* LaAuSn (space group P6₃mc): DFT-r2SCAN (remark: without LO-TO splitting) highest-frequency Γ mode without LO–TO splitting 153 cm-1